[r²SCAN] HfZrNb₂Ga₂ (P4/nmm): V/N = 18.6 Å³ per atom
[LDA] Ta₄Te₇S (Pm), +4.5% equibiaxial strain in (001): average DOS within approximately ±0.4 eV of the Fermi level = 0.588 states/eV per atom
[LDA] BaNa₂GeSSe₃ (P1): me* = 0.46 m₀
[PBEsol] AgAu₂CoIn₂ (P3m1): formation enthalpy = 0.05 eV per atom